Q: What does MN12-L give for intermetallic Mg4Pt2Ag (space group R-3m) (-2.4% isotropic strain within the (0001) plane)?
A: The D(E) averaged from about 0.2 eV below to about 0.2 eV above EF is 0.358 states/eV per atom.

Q: What does SCAN+rVV10 give for NaBaAgTiS4 (space group I-4)?
A: The effective mass of electrons is 1.27 m₀.

Task: estimate the HSE06 result for Ag3AsS4 (space group Pmn21) (+6.75% shear strain between [100] and [010]).
Answer: effective mass of electrons 0.21 m₀

Task: estimate the r2SCAN result for ordered Ga0.6Al0.4As0.8Sb0.2 (space group Cm).
Answer: effective mass of electrons 0.08 m₀

Q: What does HSE06 give for Pb5SnS3Te3 (space group P3m1) (+1.2% strain applied along the [0001] axis)?
A: The unit-cell parameter a is 4.373 angstrom, the lattice parameter c is 21.77 angstrom, the density ρ is 7.523 g/cc, the mean distance to the closest neighbouring atom is 3.071 angstrom, the smallest first-neighbour distance of tin is 2.925 angstrom and the maximum first-shell Sn–neighbour separation r_max is 3.185 angstrom.

Task: estimate the HSEsol result for Ge3As2Sb (space group C2/m) (+1.5% isotropic strain within the (001) plane).
Answer: calculated lowest direct bandgap 0.634 eV

Q: What does MS1 give for CaBi2S4 (calcium bismuth sulfide) (space group R-3m)?
A: The hole eff. mass (directional harmonic avg.) is 0.832 m₀.

Q: What does r2SCAN give for Ti2CoVSi2 (space group R3m)?
A: The polycrystalline transverse sound velocity is 4.042 km s⁻¹ and the Debye temperature derived from elastic moduli is 551.6 K.